DFT results

C diffusion along the fcc Cu Σ3[1-10](112) STGB; DFT (PBEsol) (remark: the same calculation in r2SCAN missed its lab check); substitutional C energy relative to the most stable C site there: 0.99 eV; energy of the C interstitial relative to the lowest-energy C configuration there: 0.00 eV